DFT results

At the r²SCAN level, diffusion of the pair of substitutional P and a vacancy on Si sites along the Σ5 (310)[001] symmetric tilt grain boundary in fluorite CoSi2 (remark: not checked against measurements) shows an energy change on moving the defect from bulk CoSi2 to the boundary (negative if energetically favourable) of -1.91 eV.